| compound | system | functional | remark | result |
|---|---|---|---|---|
| underdense amorphous InGaZnO4 of density 5.24 g/cm³ | O atom (bonded to 2 In and 1 Zn; to 3 In and 1 Zn without the defect; 2.47 Å from the defect) at an O vacancy holding two H (charge +2; as one H on metal and a hydroxyl; the missing O was bonded to 2 In and 2 Zn; nearest metals In at 2.0 Å, In at 2.2 Å, Zn at 2.2 Å, Zn at 2.3 Å and Ga at 3.4 Å) | r²SCAN | not checked against measurements; a learned potential made the glass; without the cell's charged background, about 0.2 eV higher per unit of positive charge; with the core hole its sign may differ | initial-state oxygen 1s core-electron binding energy minus its mean value in the film without defects 0.30 eV; initial-state oxygen 1s core-electron binding energy minus that of the same atom without the defect 0.46 eV |
| α-cristobalite SiO2(101) with OSiMe3 and OH coverages of 2.4 and 2.4 nm⁻² | Cl atom (bonded to B; one of 3 alike) of intact adsorbed BCl3, 0.61 nm⁻² coverage | HSE06 ΔSCF on r2SCAN+rVV10 geometries | its lab check passed, but had no case like this; one of several forms of this termination; at best metastable, as a reacted form is lower | BE(Cl 2p3/2) relative to E_vac of the surface prior to adsorption (single-line experimental calibration) 204.27 eV |